Simulation summary

MnCo$_{4}$Al$_{5}$ intermetallic (space group P4/mmm) was studied in r2SCAN, where its elastic tensor component C$_{11}$ equals 234 GPa, its elastic tensor component C$_{12}$ equals 113 GPa, its elastic tensor component C$_{13}$ equals 97.1 GPa, its elastic tensor component C$_{33}$ equals 269 GPa, its elastic tensor component C$_{44}$ equals 150 GPa and its elastic tensor component C$_{66}$ equals 153 GPa.